When a defect pair of a substitutional Sn impurity at the Ga site and a Ga vacancy in wurtzite gallium mononitride (P63mc, no. 186) (charge +1, spin 3/2, about Cs symmetry, nucleus: Ga with 4 N at 1.93 to 1.95 Å, 1.93 Å from the atom with the most spin, mean of 2 alike, the lower in isotropic coupling's size of 2 such) is calculated with DD-PBE0 on HSE06 geometries (remark: the ground state is unsure), the ⁶⁹Ga quadrupolar coupling constant CQ is 11.0 MHz and the Voronoi atomic spin population ρ is -0.004 electrons.